At the PBEsol+DMFT level, MnCo2Al2Ga2 in F222 shows a largest lasting moment of a d shell in the paramagnet of 1.590 μB, a largest instantaneous moment of a d shell of 2.373 μB and a mass enhancement of the quasiparticles of 2.814.
At the r2SCAN+SOC level, Hf₃B₂N in No. 164 (+2.4% uniaxial deformation along [0001], cell otherwise fixed) shows a density of states within about 0.2 eV of the Fermi level of 0.312 states/eV per atom.
According to PET-OMAD-S (machine-learned potential), Cd₂Na₂AsP in No. 115 has a shear modulus (Hill average) of 25.77 GPa, a Young's modulus (Hill average) of 64.82 GPa, an elastic constant C11 of 78.83 GPa, an elastic constant C12 of 29.84 GPa, an elastic constant C13 of 25.24 GPa and an elastic constant C33 of 83.18 GPa.
According to DFT-r2SCAN, Ba2TiTaO6 in Fm-3m (at 3 GPa) has a lattice constant a of 8.064 Å, a density of 7.592 g/cm³, a mean distance to the nearest neighbour of 2.181 Å, a shortest distance from Ti to its first shell of neighbours of 2.019 Å, a longest distance from Ti to its first shell of neighbours of 2.019 Å and a change in volume of -1.601 %.
At the PET-OMat-S (machine-learned potential) level, AgSi₂Bi₂As in No. 9 shows a volume of 29.0 Å³ per atom.
At the LDA (VWN) level, ReIr3 in P63/mmc (remark: doubtful) shows a density of states within about 0.2 eV of the Fermi level of 0.782 states/eV per atom.
At the mBEEF level, intermetallic Zr₂FeRh in No. 65 (remark: doubtful: it includes the strain energy of another functional's geometry) shows an energy of formation of -0.58 eV per atom.
At the DFT-r2SCAN level, intermetallic Mn₃Fe in No. 194 shows a density of states within about 0.2 eV of the Fermi level of 1.207 states/eV per atom.
At the DFT-r2SCAN level, Fe₃N₂ (iron nitride) in No. 139 (antiferromagnetic order between adjacent (110) planes) shows a volume of 9.8 Å³ per atom.
At the DFT-PBEsol level, Mg2Ta2O7 in C2/m (-1.5% uniaxial strain along [100], other dimensions held) shows a hole mass (harmonic mean over directions) of 1.567 m_e, a median energy of the optical transitions of 8.448 eV, an energy relative to the unstrained cell of 2.600 meV/atom and a uniaxial stress, positive in tension of -3.882 GPa.
According to DFT-r2SCAN, intermetallic TiGa₇ in No. 225 (+0.5% equibiaxial strain in (001)) has a density of 6.679 g/cm³, a mean distance to the nearest neighbour of 2.862 Å, a shortest distance from Ga to its first shell of neighbours of 2.862 Å, a longest distance from Ga to its first shell of neighbours of 2.876 Å and a strain normal to the (001) plane of -0.461 %.
At the DFT (LDA) level, intermetallic TaRhCoPt in No. 47 shows a density of states within about 0.2 eV of the Fermi level of 0.735 states/eV per atom, a mean Fermi velocity of 2.907 10⁵ m/s, a spin polarisation near the Fermi level of -1.32 % and a largest spin moment on one atom of 0.224 μB.